Computed values

r²SCAN+rVV10 gives rocksalt sodium iodide (temperature: 300) a share of the heat-carrying phonons' scattering that is by four-phonon collisions at 300 K by the Boltzmann equation in r2SCAN of 32 % and a free path beyond which half of the heat is carried at 300 K by the Boltzmann equation in r2SCAN of 19.7 nm.
r²SCAN+rVV10 gives ScAuS2 in P63/mmc (temperature: 300) a share of the heat-carrying phonons' scattering that is by four-phonon collisions at 300 K by the Boltzmann equation in r2SCAN of 11 % and a free path beyond which half of the heat is carried at 300 K by the Boltzmann equation in r2SCAN of 23.0 nm.
r²SCAN gives lanthanum aluminate in Imma (temperature: 300) a share of the heat-carrying phonons' scattering that is by four-phonon collisions at 300 K by the Boltzmann equation in r2SCAN of 9 % and a free path beyond which half of the heat is carried at 300 K by the Boltzmann equation in r2SCAN of 4.6 nm.
r²SCAN predicts that WGaN3 in Cc (temperature: 300, grain: 50) has a share of the heat-carrying phonons' scattering that is by four-phonon collisions at 300 K by the Boltzmann equation in r2SCAN of 9 %, a free path beyond which half of the heat is carried at 300 K by the Boltzmann equation in r2SCAN of 70.1 nm and a share of the lattice thermal conductivity in r2SCAN at 300 K that is left in grains of 50 nm of 44 %.
r²SCAN gives double perovskite Ba2NaIO6 (temperature: 300) a share of the heat-carrying phonons' scattering that is by four-phonon collisions at 300 K by the Boltzmann equation in r2SCAN of 30 % and a free path beyond which half of the heat is carried at 300 K by the Boltzmann equation in r2SCAN of 23.8 nm.
r²SCAN gives xenotime yttrium phosphate in I41/amd (temperature: 300) a share of the heat-carrying phonons' scattering that is by four-phonon collisions at 300 K by the Boltzmann equation in r2SCAN of 6 % and a free path beyond which half of the heat is carried at 300 K by the Boltzmann equation in r2SCAN of 46.0 nm.
r²SCAN+rVV10 predicts that uranium trioxide in P-3m1 (temperature: 300) has a share of the heat-carrying phonons' scattering that is by four-phonon collisions at 300 K by the Boltzmann equation in r2SCAN of 7 % and a free path beyond which half of the heat is carried at 300 K by the Boltzmann equation in r2SCAN of 23.9 nm.
r²SCAN+rVV10 predicts that ReBa3N4I in P21/m (temperature: 300) has a share of the heat-carrying phonons' scattering that is by four-phonon collisions at 300 K by the Boltzmann equation in r2SCAN of 12 % and a free path beyond which half of the heat is carried at 300 K by the Boltzmann equation in r2SCAN of 13.9 nm.